Simulation summary

bare TiN(100), reaction Mo(C6H6)2 → C12H11Mo* + H* (by C-H scission, on the surface's metal atoms), 1.16 nm² cell by optB88-vdW//r²SCAN+rVV10 (remark: not checked against measurements; a structure isn't fully relaxed) => reaction energy from the separated reactants to the adsorbed products, with the surface annealed -2.53 eV
amorphous In-Zn-O with In:Zn = 1:3, O atom (bonded to 2 In and 2 Zn; to 1 In and 3 Zn without the defect; 2.96 Å from the defect) at an O vacancy holding two H (charge 0; as two H on metals; the missing O was bonded to 2 In and 2 Zn; nearest metals Zn at 1.9 Å, Zn at 2.3 Å, In at 2.4 Å, In at 2.6 Å and Zn at 2.7 Å) by HSE06 on r²SCAN geometries (remark: such values missed their lab check; a learned potential made the glass; includes a lasting rearrangement of the glass) => ¹⁷O quadrupole coupling C_Q (eQV_zz/h) -2.55 MHz
a-In–Ga–Zn–O with cation ratio In:Ga:Zn = 2:3:1, O atom (bonded to 2 In and 2 Ga at 1.85 to 2.31 Å), quenched, defect-free, sample ID 1 by LAK on r²SCAN geometries (remark: such values missed their lab check; a learned potential made the glass) => ¹⁷O quadrupole coupling C_Q (eQV_zz/h) -2.27 MHz
amorphous Ga-Zn oxide (Ga:Zn = 1:1), O atom (bonded to 2 Ga and 1 Zn at 1.86 to 1.93 Å), defect-free, quenched sample 1 by r²SCAN (remark: such values missed their lab check; a learned potential made the glass) => ¹⁷O quadrupole coupling C_Q (eQV_zz/h) 3.98 MHz, electric field gradient asymmetry parameter 0.26